Task: estimate the PET-OMat-S (machine-learned potential) result for Ge_Si in cubic Fe3Si (#225) (1 in 8).
Answer: ΔE_sub 0.90 eV

Q: What does PBEsol give for the (001) face of galena (PbS) (9.0 Å film)?
A: The E_vac − E_CBM is 3.56 eV.
When PbS (Fm-3m) is measured, the electron affinity is 4.6 eV (300 K).

Task: estimate the PBE result for the (11-20) surface of TiNbAlC (P-6m2) (7.6 Å film).
Answer: average DOS within approximately ±0.2 eV of the Fermi level 0.586 states/eV per atom

Task: estimate the GW (G0W0 from PBEsol) result for monoclinic ordered W0.25Mo0.75Te1.5S0.5 (#6).
Answer: theoretical band-gap energy 0.93 eV

Task: estimate the PET-MAD-S 1.6 (machine-learned potential) result for the (100) surface of MgZnF4 (Cmmm) (6.5 Å film).
Answer: surface energy 0.59 J/m^2

Q: What does MACE-MPA-0 (machine-learned potential) give for monoclinic Cd2MgO6Zn3 (#5)?
A: The polycrystalline shear wave velocity is 2.388 km/s and the elastic Debye temperature θD is 334.4 K.

Q: What does PBEsol give for the (110) face of cubic H2La (4.0 Å film)?
A: The average DOS within approximately ±0.2 eV of the Fermi level is 0.435 states/eV per atom.

Task: estimate the PBE result for the (010) face of orthorhombic ordered Hf0.5Ti0.5Si2 (#38) (5.4 Å film).
Answer: mean nearest-neighbour distance 2.522 Å, film thickness t from the outermost nuclear positions 3.918 Å and shortest interatomic distance 2.378 Å

Q: What does HSE06 give for the (10-11) surface of hexagonal-diamond Ge (P63/mmc) (7.7 Å film, hydrogen-capped)?
A: The theoretical band-gap energy is 1.68 eV.

Task: estimate the rev-vdW-DF2 result for the (010) face of orthorhombic N3NbTiZr (#44) (6.6 Å film).
Answer: vacuum work function 2.96 eV

Task: estimate the HSE06@PBE result for a two-dimensional crystal of SSeZr.
Answer: theoretical band-gap energy 1.48 eV

Task: estimate the PBE result for V_Se^{×} in rhombohedral GeSe (#160) (32-atom cell, Ge-rich) (remark: doubtful: it includes the strain energy of another functional's geometry).
Answer: formation energy E_f 1.55 eV